Computed values

r²SCAN run on TiFe (Pm-3m), dilute Mg solute finished: ΔH_sol(Mg on Fe site) = 1.47 eV, enthalpy of solution of Mg substituting for Fe at the solubility limit = 1.47 eV, change in supercell volume on replacing one iron atom with magnesium = 7.8 Å3, E_b(Mg_Fe–vacancy) = -0.38 eV